{"compound": "oxygen vacancy, amorphous InGaZnO4, 270 K/ps cooling", "system": "168-atom sample no. 2, Fermi level at the conduction band minimum, against ½O2", "method": "DFT-r2SCAN", "remark": "a learned potential made the glass; not checked against measurements", "defect formation energy at the lowest-energy site, q = 0 [eV]": 2.69}
{"compound": "a-Al2O3 (7.2 OH/nm²)", "system": "reaction O-H* + AlMe2(OiPr) → O-AlMe2* + iPrOH (AlMe2(OiPr) = isopropoxodimethylaluminium) at a full inhibitor layer of acetylacetone (enol) (bound by Hacac + OH* → C5H7O2* + H2O; 3.6 per nm²), 1.11 nm² cell", "method": "rev-vdW-DF2//r2SCAN+rVV10", "remark": "not checked against measurements; one patch of a glass that a learned potential made; the slab has a lower form", "apparent activation energy relative to the separated reactants [eV]": 0.82, "ΔE‡ (from the adsorbed state) [eV]": 2.25, "shift of the transition-state energy by the inhibitor, inhibited less uninhibited surface, each at its best site [eV]": 2.97, "reaction energy with the products still adsorbed, referenced to the separated reactants [eV]": -0.35, "reaction energy from the separated reactants to the separated products [eV]": -0.80}
{"compound": "polar orthorhombic hafnium dioxide", "space_group": "Pca21", "system": "diffusion of interstitial sulfur, path: the lowest for long-range travel along one line, charge +2", "method": "DFT-PBEsol", "remark": "a rival form or path lies close; not checked against measurements", "lowest eigenvalue of the saddle-point elastic dipole tensor relative to the orientation-averaged ground state (positive for lattice expansion) [eV]": -5.6, "intermediate principal component of the activation elastic dipole, saddle point minus orientation-averaged ground state (positive if it expands the crystal) [eV]": 3.1, "maximum eigenvalue of the elastic dipole difference P_saddle − ⟨Pgs⟩, with ⟨ ⟩ the average over orientations (positive = expansive) [eV]": 17.4}
{"compound": "the reaction AlFI3* → AlI3* + F* on Al/Rh-terminated RhAl(110)", "method": "rev-vdW-DF2", "remark": "this method missed its lab check; an adsorbate has partly split; only an estimate, as no saddle converged; further bonds break past the saddle", "forward barrier Ea,fwd, referenced to the adsorbed reactant [eV]": 1.29}
{"compound": "interstitial molecular O2 in amorphous indium gallium oxide (In:Ga = 2:1)", "system": "charge -2, as a peroxide ion, with O bonded to Ga at 2.00 Å, In at 2.14 Å, and O bonded to Ga at 2.11 Å, In at 2.19 Å", "method": "DFT-r2SCAN", "remark": "a learned potential made the glass", "internuclear separation of the bonded O–O pair [Å]": 1.466, "maximum harmonic wavenumber ν̃_max of the defect atoms, host held fixed [cm⁻¹]": 901, "average net Bader charge on that O [e]": -0.70}
{"compound": "CO2 adsorption on AlN(0001) covered by NH2 on 0.75 and NH3 on 0.25 of the top Al atoms", "system": "coverage 1.00 per nm², reacted: CH2NO2 (with NH2 from the surface, on Al)", "method": "ωB97M-V//r2SCAN+rVV10", "remark": "not checked against measurements; the slab has an unscreened polarization field; other products may be lower", "energy change on reactive adsorption of the gas-phase molecule (negative if exothermic) [eV]": -0.98}
{"compound": "β-carborundum", "system": "Ba_{C} center", "method": "DFT-r2SCAN", "remark": "the spin is unsure", "number of unpaired electrons per defect of charge +4": 0.0, "number of unpaired electrons per defect of charge +3": 1, "number of unpaired electrons per defect of charge +2": 2, "number of unpaired electrons per defect of charge +1": 1, "on-site magnetic moment of Ba in the +3 charge state, integrated over the PAW sphere [μB]": 0.01, "on-site magnetic moment of Ba in the +2 charge state, integrated over the PAW sphere [μB]": 0.02}
{"compound": "Rh (metallic rhodium)", "space_group": "Fm-3m", "system": "isolated 2.2 nm thick (111) slab, 10 atomic layers", "method": "DFT-r2SCAN", "remark": "this method missed its lab check on elements' work functions; magnetic here, unlike the bulk, perhaps spuriously", "Φ [eV]": 5.11}
{"compound": "gaseous SiMe3(CH2Ph)", "method": "PBE0-D3(BJ)", "r_min(Si–C), centre to ligand [Å]": 1.872, "upper end of the range of central Si to ligand C distances [Å]": 1.896, "q(Si) of the central atom, IAO [e]": 1.19, "q_Bader(Si), central atom [e]": 2.83}
{"compound": "hexagonal SiC (4H, P6₃mc) with 1.0×10²¹ Al atoms/cm³ occupying 2.08% of the Si positions", "system": "periodic array of neutral dopants, site beside 4 C (hexagonal), at the undoped r2SCAN lattice, site symmetry 3m, no spin-orbit coupling", "method": "LAK on r2SCAN geometries", "remark": "not checked against measurements; another form is close in energy, and other methods may prefer it", "energy difference between the valence band edge and the Fermi level (Ev − EF) [eV]": 0.147, "depth of EF below the CB edge [eV]": 3.144}
{"compound": "gaseous SeHMe", "system": "name: hydrido(methyl)selenium", "method": "CCSD(T)//ωB97X-D3(BJ)", "remark": "not checked against measurements; not a one-electron transition, so may not be a spectrum's first strong band; the ion is at best metastable", "negative-ion vertical detachment energy (ion made up of loosely held fragments) [eV]": 2.04}
{"compound": "wz-GaN:Zn,Nb with 8.33% Zn and 4.17% Nb as percentages of all cation sites", "system": "stress-free, one quasi-random Ga42Zn4Nb2N48 cell", "method": "DFT-r2SCAN", "remark": "not checked against measurements", "longitudinal acoustic velocity along c (open circuit) [km/s]": 7.81}
{"compound": "gaseous S2", "system": "name: disulfur", "method": "ωB97M-V//ωB97X-D3(BJ)", "S 3p character of the orbital vacated on vertical ionization [%]": 100, "root-mean-square radius of the orbital emptied on vertical ionisation [Å]": 1.6}
{"compound": "Ta(NH3)F5* dissociation to Ta(NH2)F5* + H* over ε-TaN(10-11) with N termination", "method": "RPBE//rev-vdW-DF2", "remark": "the barrier may be far too high, as the path may not begin at the reactant's lowest pose", "forward barrier Ea,fwd, referenced to the adsorbed reactant [eV]": 1.89}
{"compound": "β-Si3N4(0001) with mixed NH2 (6.0 per nm²) and NH (6.0 per nm²) termination", "system": "reaction N-H* + SiMe3(NMe2) → N-SiMe2(NMe2)* + CH4 (first ligand exchange), 1.50 nm² cell", "method": "r2SCAN+rVV10", "change in activation energy on including ZPE, with the adsorbed state as the initial state [eV]": -0.06, "zero-point correction to ETS, with the separated reactants as the zero of energy [eV]": -0.05, "ZPE correction to the adsorption energy of the unreacted adsorbed state [eV]": 0.01, "zero-point energy correction to the reaction energy from the separated reactants to the separated products [eV]": -0.03}
{"compound": "Si2ON2 (disilicon dinitride oxide)", "space_group": "Cmc21", "system": "B_{N} center", "method": "r2SCAN with HSE06 band edges", "ZPL energy for electron capture by the 0 charge state [eV]": 3.46, "E_rel (e⁻ capture at q = 0) [eV]": 0.84, "average phonon energy ⟨ħω⟩ for electron trapping at a defect of charge 0 [meV]": 94, "lower limit of the Huang-Rhys parameter for electron capture at q = 0": 8.9, "classical nonradiative multiphonon (NMP) barrier for electron capture in charge state 0 [eV]": 2.05, "FWHM at 300 K of the luminescence from electron capture by a centre of charge 0 [eV]": 0.68}
{"compound": "gas-phase reaction ZrF2(NH2)⁻ → ZrF2 + NH2⁻", "method": "ωB97M-V//ωB97X-D3(BJ)", "remark": "not checked against measurements; a ground state's spin is unsure", "dissociation energy at 0 K [eV]": 4.56}
{"compound": "anatase TiO2:Y,Ta (1 Y and 1 Ta at Ti sites, 8-formula-unit cell)", "system": "lowest arrangement found, stress-free, space group P1, the ideal anatase cell's axes a ≤ b", "method": "r2SCAN+rVV10", "remark": "not checked against measurements", "a-axis length [Å]": 3.785, "lattice constant b [Å]": 3.846, "lattice constant c [Å]": 10.096, "formula-unit volume [Å^3]": 36.74, "max. cell-angle deviation from 90° [degrees]": 0.4}
{"compound": "hydroxylated α-cristobalite SiO2(101) (single silanols, 4.9 OH/nm²)", "system": "band of the bend of CH bonded to two C and Hf (mixed with the C-C stretch of CH bonded to two C and Hf; the highest in wavenumber of 5 such; 2 modes per cell) at the reacting site before the step O-Hf(C5H5)(NMe2)2* → O-HfH(C5H5)(NMe2)* + MeN=CH2 (earlier: HfCp(NMe2)3 binds at O-H and loses NMe2 as HNMe2), 1.6 nm² cell", "method": "rev-vdW-DF2", "remark": "not checked against measurements", "out-of-plane IR intensity per cell [km/mol]": 3.4}
{"compound": "amorphous oxide with a metal composition of In:Ga:Zn = 3:1:1", "system": "O atom (neighbours Ga at 1.82 Å (which has 5 O), Zn at 1.93 Å (4 O), In at 2.11 Å (5 O); 2.78 Å from the defect) at an O vacancy (charge +2; the missing O was bonded to 2 In and 1 Zn; nearest metals In at 2.6 Å, In at 2.6 Å, Zn at 2.9 Å, Ga at 3.1 Å and In at 3.5 Å), 1 eV broadening, energy scale calibrated to ZnO's measured peak", "method": "r2SCAN with half a core hole", "remark": "such values missed their lab check; a learned potential made the glass; includes a lasting rearrangement of the glass", "O K-edge absorption threshold (taken at a cross-section of 0.25 Mb) [eV]": 531.26, "O K-edge XAS centroid (528–548 eV) [eV]": 539.11, "oxygen K-edge absorption peak energy (1st of 3 peaks) [eV]": 534.8, "energy of the 2nd of 3 maxima in the oxygen K-edge X-ray absorption spectrum [eV]": 537.2, "O K-edge photoabsorption peak location (no. 3 of 3) [eV]": 543.6}
{"compound": "clean W(110) surface", "system": "O atom (in C5MoO5; bonded to C, and to W of the surface) of the adsorbed product of the step Mo(CO)6 → Mo(CO)5* + CO*, coverage 0.88 per nm²", "method": "r2SCAN ΔSCF on r2SCAN+rVV10 geometries", "remark": "its lab check passed, but had no case like this; the product may have lower forms", "O 1s core-electron binding energy (CEBE) from EF on a scale anchored to one measured line [eV]": 530.69}
{"compound": "Si(111), with one H on each top Si atom", "system": "reaction Si-H* + AlMe2(OiPr) → Si-AlMe(OiPr)* + CH4 (ligand exchange on a hydrogen-ended surface), 1.15 nm² cell", "method": "HSE06-D3(BJ)//r2SCAN+rVV10 with a CCSD(T) cluster correction", "remark": "not checked against measurements", "transition-state energy above the adsorbed reactants [eV]": 1.45, "energy of the transition state with respect to the infinitely separated reactants [eV]": 0.88, "transition-state energy relative to the adsorbed products [eV]": 1.81, "overall barrier for reaction and desorption, taken as the largest uphill energy difference from any earlier to any later state [eV]": 1.45}
{"compound": "clean Ru(0001) surface", "system": "reaction AlMe2(OiPr) → AlMe(OiPr)* + Me* (AlMe2(OiPr) = isopropoxodimethylaluminium) at a full inhibitor layer of (dimethylamino)trimethylsilane (bound by SiMe3(NMe2) → SiC5H14N* + ½ H2; 1.9 per nm²), less one molecule per cell,, 1.57 nm² cell", "method": "rev-vdW-DF2//r2SCAN+rVV10", "remark": "not checked against measurements; an unconfirmed saddle", "apparent activation energy relative to the separated reactants [eV]": -2.15}
{"compound": "clean Cu(111) surface", "system": "bis(dimethylamino)dimethylsilane adsorbed, 0.88 nm² cell", "method": "optB88-vdW//r2SCAN+rVV10", "remark": "not checked against measurements", "ΔE_ads for the molecularly adsorbed state (negative = stable) [eV]": -0.94}